crystal	case	theory	remark	result
the gas-phase dissociation HfF4(py) → HfF3(py) + F	py: pyridine	ωB97M-V//ωB97X-D3(BJ)	not checked against measurements	D_0 6.67 eV
amorphous In-Zn oxide (In:Zn = 1:1)	O atom (bonded to 4 In; 3.80 Å from the defect) at interstitial H (charge +1; as a hydroxyl; nearest metals Zn at 2.4 Å, In at 2.5 Å, Zn at 2.6 Å, In at 2.6 Å and In at 2.7 Å)	DFT (r2SCAN)	not checked against measurements; a learned potential made the glass; without the cell's charged background, about 0.2 eV higher per unit of positive charge; with the core hole its sign may differ	ΔEB(O 1s, initial state) with respect to the pristine-film O average 0.26 eV; defect-induced initial-state shift in the O 1s binding energy of the same atom -0.08 eV